First-principles data

Calculations on an In atom (neighbours O at 2.10, 2.17, 2.20, 2.23, 2.24 and 2.32 Å; nearest metal Zn at 2.96 Å; 2.81 Å from the defect) at interstitial H (charge +1; as a hydroxyl; nearest metals Zn at 2.4 Å, Zn at 2.5 Å, Ga at 2.6 Å, In at 2.8 Å and Zn at 2.8 Å) in non-crystalline InGaZnO4 formed by cooling at 270 kelvin per picosecond with HSE06 ΔSCF on r2SCAN geometries (remark: not checked against measurements; a learned potential made the glass; includes a lasting rearrangement of the glass; without the cell's charged background, about 0.2 eV higher per unit of positive charge) yield an In 3d BE shift vs. mean In BE of the defect-free film of 0.14 eV.
With LAK ΔSCF on r2SCAN geometries, we obtain for an In atom (neighbours O at 2.04, 2.08, 2.23, 2.23, 2.27 and 2.52 Å; nearest metal In at 3.11 Å) in a-In–Ga–Zn–O with cation ratio In:Ga:Zn = 10:1:1 (pristine, quenched model 3) (remark: not checked against measurements; a learned potential made the glass) an In 3d BE shift vs. mean In BE of the defect-free film of -0.16 eV.
Calculations on the nearest metal to an H on metal at an O vacancy holding two H (charge +2) in a-In–Ga–Zn–O with cation ratio In:Ga:Zn = 4:2:3 with r2SCAN ΔSCF (remark: not checked against measurements; a learned potential made the glass; without the cell's charged background, about 0.2 eV higher per unit of positive charge) yield a mean In 3d core-level binding-energy shift over 4 In sites (relative to the In mean in the defect-free film) of 0.14 eV, a minimum In 3d core-level binding-energy shift over 4 In sites (relative to the In mean in the defect-free film) of -0.15 eV and a shift in In 3d core-electron binding energy (ΔCEBE) from the In average of the film without defects, maximum of 4 indium sites of 0.42 eV.
With LAK ΔSCF on r2SCAN geometries, we obtain for an In atom (with a share of the trapped electrons; neighbours O at 2.11, 2.24, 2.24 and 2.27 Å; nearest metal In at 2.87 Å; 3.12 Å from the defect) at interstitial H (charge -1; as a hydroxyl; nearest metals In at 2.6 Å, In at 2.7 Å, In at 3.0 Å, In at 3.1 Å and In at 3.2 Å) in In2O3 (amorphous) (remark: not checked against measurements; a learned potential made the glass; it may ionize in a larger cell; metals trap two of the electrons, and in HSE06 such forms are almost never as stable as charge +1; includes a lasting rearrangement of the glass; without the cell's charged background, about 0.2 eV higher per unit of positive charge) an In 3d BE shift vs. mean In BE of the defect-free film of -0.28 eV.